DFT (r2SCAN) predicts that RhGaSb (space group F-43m, No. 216) has a states at the Fermi level per eV per atom of its element (Rh 4d) of 0.33, a states at the Fermi level per eV per atom of its element (Ga 4s) of 0.042, a states at the Fermi level per eV per atom of its element (Ga 4p) of 0.27, a states at the Fermi level per eV per atom of its element (Sb 5s) of 0.038 and a states at the Fermi level per eV per atom of its element (Sb 5p) of 0.38.